First-principles data

amorphous SiO2 with 4.1 OH per nm², C atom (in C3H8ClOSi; bonded to 2 H and 2 C) of the adsorbed product of the step O-Si(nPr)Cl2* + H2O → O-Si(nPr)Cl(OH)* + HCl (earlier: Si(nPr)Cl3 binds at O-H and loses Cl as HCl), coverage 0.69 per nm²
functional: PBEsol ΔSCF on r2SCAN+rVV10 geometries
remark: not checked against measurements; one small patch, and a learned potential made the glass; the surface is metastable, as it has a lower form; the product may have lower forms
core-level C 1s binding-energy shift (relative to C bonded to 2 H and 2 C in gaseous Si(nPr)Cl3): -0.70 eV